Calculated properties

Q: What does r2SCAN give for interstitial H near the interface of SiO2 on the polar faces of 4H-SiC (model 3) (2.3 Å into the 4H-SiC from interface 2, the C face, (000-1), of 4H-SiC against SiO2, bonded to 1 C at charge +1, bonded to 3 Si at charge -1) (remark: one site in one model; a metastable level in HSE06; the same calculation in HSE06 missed its lab check)?
A: The transition level above valence band of 4H-SiC (+1/0) is 2.28 eV.